crystal; space group; case; theory; dissolution energy at saturation [eV]; volume difference relative to the pure host [Å³ per solute atom]
C54 TiGe2; Fddd; dilute B solute on Ge's site; r2SCAN meta-GGA; 2.76; -8.4